* FeTeMoO₆ (space group P2₁2₁2, No. 18): PBEsol+DMFT (remark: not the ground state) maximum long-time d-shell magnetic moment in the paramagnetic phase 3.848 Bohr magnetons, max. instantaneous d moment 3.870 Bohr magnetons
* GaNiIrCd (space group F4̄3m, No. 216): PBEsol+DMFT maximum long-time d-shell magnetic moment in the paramagnetic phase 0.107 Bohr magnetons, max. instantaneous d moment 0.947 Bohr magnetons, ratio of the quasiparticle effective mass to the band mass 1.251